Computed values

According to PBEsol, the (100) face of Sr2Cu2ZnO2Se2 (No. 139) (thickness t = 4.0 Å) has a surface energy of 0.79 J/m2. At the HSEsol level, the (010) face of CdSnAsSb (No. 9) (thickness t = 9.0 Å) shows a calculated smallest direct gap of 1.252 eV.